ωB97M-V//ωB97X-D3(BJ) gives the gas-phase dissociation TaCl4(NEt2) → TaCl3(NEt2) + Cl (remark: not checked against measurements) a bond dissociation energy (BDE) at 0 K of 3.71 eV.
transition-state theory on HSE06-D3(BJ)//r²SCAN+rVV10 predicts that the reaction [C2H5O]* + Hf(NMe2)4 → NMe2* + [C2H5O]Hf(NMe2)3 (Hf(NMe2)4 = tetrakis(dimethylamido)hafnium) at a full inhibitor layer of ethanol (bound by EtOH + OH* → C2H5O* + H2O; 3.4 per nm²) on amorphous MoO3 with 4.1 OH per nm² (a model of molybdenum's native oxide) (1.46 nm² cell, gas at 10 Pa) (remark: not checked against measurements; from a constrained structure, not a true saddle; one patch of a glass that a learned potential made; with estimated vibrations) has a log10 of the site-normalised net rate (s⁻¹) at 150 °C, parallel reactions not considered of 4.1, a log10 of the site-normalised net rate (s⁻¹) at 250 °C, parallel reactions not considered of 4.1 and a log10 of the site-normalised net rate (s⁻¹) at 350 °C, parallel reactions not considered of 4.0.
ωB97M-V//ωB97X-D3(BJ) predicts that gaseous Ta(NEtMe)2 (name: bis(ethylmethylamido)tantalum) (remark: not checked against measurements) has an ionisation energy (vertical) of 5.82 eV.
binary-encounter-Bethe (BEB) theory on Hartree-Fock orbitals with an ωB97M-V threshold predicts that gaseous InH3(OMe2) (name: (dimethyl ether)trihydridoindium) (remark: not checked against measurements) has a Maxwell-averaged electron ionisation rate coefficient ⟨σv⟩ at Te = 2 eV of 3.9e-16 m³/s, a Maxwell-averaged electron ionisation rate coefficient ⟨σv⟩ at Te = 3 eV of 2.9e-15 m³/s, a Maxwell-averaged electron ionisation rate coefficient ⟨σv⟩ at Te = 5 eV of 1.7e-14 m³/s and a Maxwell-averaged electron ionisation rate coefficient ⟨σv⟩ at Te = 10 eV of 8.6e-14 m³/s.
scalar-relativistic Hartree-Fock gives the isolated neutral Pd–Pb diatomic system (lowest state found, referenced to the free atoms) (remark: not checked against measurements; lacks spin-orbit coupling, which matters here) a pair interaction energy at an interatomic distance of 2 Å of 3.427 eV, a pair interaction energy at an interatomic distance of 2.2 Å of 0.846 eV and a pair interaction energy at an interatomic distance of 2.4 Å of -0.108 eV.
DFT-r2SCAN gives polar orthorhombic (Pca21) HfO2 with Mg on 3.12% of the cation sites and compensating vacancies on 1.56% of the O sites ((001) film at -1% biaxial strain, one quasi-random Hf31MgO63 cell, single domain, axis 1 the long one and 3 along the polarization as counted from fluorite) (remark: not checked against measurements) a d33,eff of a clamped film along the film normal of -1.95 pm/V.
r²SCAN ΔSCF predicts that the metal atom (of those within 4 Å) whose 1s level changes most at an O vacancy (charge +2) in indium zinc oxide (amorphous, 2 In per 1 Zn) (remark: not checked against measurements; a learned potential made the glass; without the cell's charged background, about 0.2 eV higher per unit of positive charge; some sites include a lasting rearrangement of the glass) has a mean In 3d core-level binding-energy shift over 5 In sites (relative to the In mean in the defect-free film) of 0.34 eV, an In 3d BE shift vs. the defect-free film's In mean (lowest of 5 In sites) of 0.15 eV and a highest indium 3d binding-energy shift among the 5 sites occupied by indium, with that element's mean in the defect-free film taken as zero of 0.41 eV.
HSE06-D3(BJ)//r²SCAN+rVV10 predicts that the reaction acetone → C3H6O(CH3)* (in which the surface's Si-C bond parts, with what it took from the surface in brackets) on methylated amorphous SiO2 (a model of SiOCH), with 2.8 Si-CH3 and 1.4 OH per nm² (1.45 nm² cell) (remark: r2SCAN+rVV10 missed its lab check on barriers; one patch of a glass that a learned potential made; the slab may have a lower form) has an Ea from the adsorbed state of 3.17 eV and an apparent activation energy relative to the separated reactants of 2.31 eV.
DFT-HSE06 predicts that ZrO2 with the monoclinic P21/c structure, Cr acceptors on 6.25% of the cation sublattice, O-site vacancies (1.56%) providing charge compensation (fully relaxed Zr30Cr2O63 supercell, one special quasi-random structure) (remark: not checked against measurements) has a ⟨ε∞⟩ of 4.50.
B2GP-PLYP-D3(BJ)//ωB97X-D3(BJ) predicts that the gas-phase dissociative ionization e⁻ + TaCl4(OCH2CF3) → TaCl3(OCH2CF3)⁺ + Cl + 2 e⁻ (remark: not checked against measurements) has a thermochemical onset at 0 K of 10.52 eV.
r²SCAN+rVV10 gives a free-standing (001) slab of polar orthorhombic (Pca21) ZrO2 with 3 cation layers (P ∥ c, 1×2 cell, 1 O²⁻ moved (P− face → P+ face) per 53 Å²) (remark: the same calculation in HSE06 missed its lab check; it may have no barrier to the lower form; only metastable; the k-mesh can miss a band edge) an ionisation energy I from bulk Ev at the surface with positive bound charge of 8.32 eV and a depth of the bulk valence band maximum below the vacuum level of the negative polar face of 7.63 eV.
ωB97M(2)//PBE0-D3(BJ) predicts that the gas-phase reaction HfCl3(OMe) → HfCl2(OMe) + Cl (remark: not checked against measurements) has a bond dissociation energy at 298 K (as an enthalpy) of 508.8 kJ mol⁻¹.
scalar-relativistic r²SCAN gives the isolated neutral K–Tl diatomic system (spin treatment: unrestricted, state: lowest found) an excess of α over β electrons at an interatomic distance of 1.3 Å of 2, an excess of α over β electrons at an interatomic distance of 1.4 Å of 2, an excess of α over β electrons at an interatomic distance of 1.5 Å of 2, an excess of α over β electrons at an interatomic distance of 1.6 Å of 2, an excess of α over β electrons at an interatomic distance of 1.8 Å of 2 and an excess of α over β electrons at an interatomic distance of 2 Å of 2.
r²SCAN+rVV10 predicts that charge-compensated Mg-doped tetragonal ZrO2 (P42/nmc) with Mg on 3.12% of cation sites and vacancies on 1.56% of O sites (in-plane cell vectors of the polar phase's (001) plane scaled by -1% biaxial strain, own orientation of lowest energy, one special quasi-random Zr31MgO63 cell) has an effective coordination number of Mg of 5.0, a mean Mg bond length of 2.093 Å, an effective coordination number of Zr of 6.7, a mean Zr bond length of 2.149 Å, an effective coordination number of O of 3.4 and a mean O bond length of 2.148 Å.
a mean-field microkinetic model on rev-vdW-DF2 (worse than guessing on published processes) predicts that thermal ALD of Al3Ti on Al-terminated Al3Ti(110) from TiCpCl3, then AlH3(N(CH3)3) (doses: 10 Pa for 2 s then 100 Pa for 10 s, with 5 s purges) (remark: this model missed its lab check; the model has no sink for the precursor's carbon, so any that stays limits growth; the cycles deposit an excess of the co-reactant's metal, with solid Al4C3 favoured; the co-reactant alone keeps depositing its own metal) has a net GPC (Al, 400 °C) of 1.1e+07 atoms/nm² and a net GPC (Ti, 400 °C) of 0.033 atoms/nm².
r²SCAN+rVV10 predicts that a short-circuited Ru(0001)/HfO2(001)/Ru(0001) capacitor with a polar Pca2_1 film (film thickness: 8 cation planes, electrodes: hcp Ru strained to the film, interfaces: abrupt, single domain, P reference: cubic fluorite) (remark: not checked against measurements; the electrode is strained by up to 6.4%) has an out-of-plane electric field in the film (negative when opposite to the polarization) of 1.3 MV/cm.